Computed values

## diamond cubic silicon (#227), C_{Si}-Au_{Si} complex, charge 0, spin 1/2, about Cs symmetry, nucleus: Si with 4 Si at 2.35 to 2.38 Å, 7.63 Å from the atom with the most spin, mean of 2 alike
HSE results
remark: the isotropic part lacks core polarization
²⁹Si principal hyperfine coupling constant (smallest in magnitude): -9.22 MHz
intermediate-magnitude principal value of the ²⁹Si hyperfine tensor: -9.64 MHz
largest-magnitude principal value of the ²⁹Si hyperfine tensor: -15.7 MHz

## 4H-silicon carbide, B_{C}-B_{C} complex, 4H polytype, charge +1, spin 1/2, on the quasi-cubic site of C and the quasi-cubic site of C, about C1 symmetry, nucleus: Si with 3 C at 1.88 to 1.89 Å and 1 B at 1.97 Å, 1.97 Å from the atom with the most spin
HSE results
remark: probably depends on the cell's size; the isotropic part lacks core polarization
²⁹Si principal hyperfine coupling constant (smallest in magnitude): 1.37 MHz
intermediate-magnitude principal value of the ²⁹Si hyperfine tensor: 21.5 MHz
largest-magnitude principal value of the ²⁹Si hyperfine tensor: 22.3 MHz